crystal & space group & method & remark & result \\
\hline
InNbO4 & P2/c & r²SCAN & - & Pugh's ratio B/G 2.68; longitudinal sound velocity 6.62 km/s; transverse speed of sound 3.31 km/s; Debye sound velocity vD 3.71 km/s; characteristic Debye temperature Θ 481 K; amorphous limit of the lattice thermal conductivity 1.4 W/(m·K) \\
Mo4 Ta1 & I4/mmm & r²SCAN & - & occupation n_5d per Ta atom 3.8; DOS-weighted average of E − EF over occupied Ta 5d states -2.56 eV; occupation n_4d per Mo atom 5.2; DOS-weighted average of E − EF over occupied Mo 4d states -2.73 eV \\
Ni2 Pd2 Pt1 & Immm & r²SCAN & - & dNN(Ni–Pt) 2.62 Å; dNN(Ni–Pd) 2.63 Å \\
MgZnAl & Pnma & r²SCAN & - & Im ε_inter at ħω = 0.5 eV 69; Im ε_inter at ħω = 0.75 eV 62; Im ε_inter at ħω = 1 eV 56; Im ε_inter at ħω = 1.25 eV 67; Im ε_inter at ħω = 1.5 eV 38; Im ε_inter at ħω = 2 eV 33 \\
Cl4 H3 K1 & R3̄c & HSE & - & calculated smallest direct gap 7.09 eV; calculated band gap including spin-orbit coupling 7.06 eV \\
Sr8CaMg2 & C2/m & r²SCAN & - & volume per atom 48.1 Å³/atom \\
Ga3 Hf3 Ir2 & P6̄2m & r²SCAN & - & product of resistivity and electron mean free path along the least favourable axis 28.8 ×10⁻¹⁶ Ω m² \\
ordered Ba₀.₅Ca₀.₅CoF₄ & P1̄ & r2SCAN+U & - & ΔEf -3.22 eV atom⁻¹ \\
MgCoTeO6 & P312 & r2SCAN+U & - & occupation n_3d per Co atom 6.9; occupied Co 3d band centre relative to the VBM -3.64 eV; occupation n_5s per Te atom 0.7; occupied Te 5s band centre relative to the VBM -9.47 eV; occupation n_5p per Te atom 1.2; occupied Te 5p band centre relative to the VBM -5.51 eV \\
K2 S7 Sb4 & C2/c & r2SCAN+rVV10 & - & me* 0.72 mₑ \\
Cr1 Np1 Rb2 S4 & P2/m & r2SCAN+rVV10 & - & μ0M 0.41 T; P(EF) 100 % \\
Cs4RbReO6 & C2/m & r²SCAN & - & energy separation ΔE to the next valence band 0.02 eV \\
Cl8 H2 Hf1 Tl1 & C2/m & r2SCAN+rVV10 & - & net magnetic moment μ 0.00 μB per atom \\
lithium tantalate & P4/mbm & r²SCAN & - & occupation n_5d per Ta atom 2.3; occupied Ta 5d band centre relative to the VBM -3.90 eV; occupation n_2p per O atom 5.0; occupied O 2p band centre relative to the VBM -2.41 eV \\
Au1 Mn1 Pd6 & P4/mmm & r²SCAN & - & DOS(EF) 0.88 per eV per atom \\
FrCl4F & C2/m & r2SCAN+rVV10 & - & nearest-neighbour Cl–Cl distance 2.07 Å; dNN(Cl–F) 2.21 Å; dNN(Fr–F) 2.97 Å \\
CrNiRh2 & I4/mmm & r²SCAN & - & occupation n_3d per Cr atom 4.9; DOS-weighted average of E − EF over occupied Cr 3d states -2.17 eV; occupation n_3d per Ni atom 8.7; DOS-weighted average of E − EF over occupied Ni 3d states -2.08 eV; occupation n_4d per Rh atom 8.3; DOS-weighted average of E − EF over occupied Rh 4d states -2.91 eV \\
Al3 La1 Sc5 & P6₃/mcm & r²SCAN & - & DOS(EF) 0.99 per eV per atom \\
Ag1 Mg6 Pd2 & P3̄m1 & r²SCAN & - & bare intraband plasma frequency ħω_p 7.27 eV; smallest principal value of unscreened ħω_p 6.95 eV; lowest plasmon frequency 11.53 eV; quasi-static Q_LSPR (−ε1/ε2) at 633 nm 0.43; opaque-surface solar absorptance α_sol 23 %; fraction of daylight transmitted by a 10-nm-thick film 27 % \\
CdAlCrS4 & P4122 & r²SCAN & - & ΔEf -1.08 eV atom⁻¹ \\
Ni5Pt2Cu2 & C2/m & r²SCAN & - & plasma energy 4.94 eV; square root of the mean-square Fermi velocity 3.53 ×10⁵ m/s; product of electrical resistivity ρ and carrier mean free path λ 9.98 ×10⁻¹⁶ Ω m²; smallest intraband plasma frequency 4.66 eV; Drude plasma energy (maximum over directions) 5.11 eV; ρ × λ (best axis) 9.30 ×10⁻¹⁶ Ω m² \\
Cl3 S1 Zr1 & P2/c & r2SCAN+rVV10 & - & average volume of zirconium atoms by Bader partitioning 12.2 Å3; average volume of sulfur atoms by Bader partitioning 26.6 Å3; average volume of chlorine atoms by Bader partitioning 30.0 Å3 \\
Na3 Se6 Sm1 Tm2 & C2/m & r2SCAN+rVV10 & 4f levels left out & calculated VBM–CBM gap 2.19 eV \\
Cu1 La5 Ni4 O20 Sr5 & P1 & r2SCAN+U & - & net magnetic moment μ 0.06 μB per atom \\